According to PBEsol on rescaled r2SCAN geometries, a suspended 0.46 nm diameter [10-10]-oriented nanowire of tungsten carbide (P-6m2) (8 atoms/cell, cell formula W₄C₄) (remark: not checked against measurements; partly reconstructed from the ideal cut) has an energy ΔE above the bulk crystalline phase (T = 0 K) of 2.333 eV/atom and an excess energy per unit nominal surface area at 0 K of 4.14 J/m2.

At the rev-vdW-DF2 level, the band of the O-H stretch of OH bonded to three Hf (one mode per cell) at the reacting site after the step O-H* + HfCl4 → O-HfCl3* + HCl on hydroxylated m-HfO₂(001) with 7.6 bridging OH/nm² (lateral cell size 1.1 nm²) (remark: the product may have lower forms) shows an average length of the stretching bonds of 0.977 Å.